compound, space group, case, method, remark, ε_eng at peak tensile stress [%]
nickel monoaluminide, Pm-3m, "stretched along [221], otherwise unconstrained", DFT (PBEsol), not checked against measurements; in r2SCAN an instability sets in before the peak, 20
disilicon dinitride oxide, Cmc2_1, "sinoite, cell setting a > b > c, stretched along [001] with the remaining stresses relaxed", DFT (r2SCAN), not checked against measurements, 20